Calculations on the Na(i) defect in N1 Ta1 (P-62m) with r2SCAN yield a Bader charge on Na of 0.72 e, a Na magnetic moment of 0 μ_B, a relaxation volume of 12.5 Å³, a nearest Na–N separation of 2.24 Å and a nearest Na–Ta separation of 2.27 Å.
With r2SCAN, we obtain for an added Na atom in a-Ni60Nb40 (relaxed from the largest voids, site-averaged) (remark: a learned potential made the glass) a Bader partial charge of sodium at rest, not at the saddle point of 0.72 e, a Bader volume of Na at its equilibrium site of 6.9 Å³, a magnetic moment of Na at rest of 0 μ_B and a d_min(Na–X) at rest, X = any neighbouring atom of 2.52 Å.
With r2SCAN, we obtain for substitutional sodium on an palladium site in a-Pd80Si20 (averaged over sites) (remark: a learned potential made the glass) a Bader charge on the Na atom of 0.78 e, a V_Bader(Na) of 7.1 Å³, an atomic magnetic moment of Na of 0 μ_B and a nearest-neighbour distance from Na of 2.67 Å.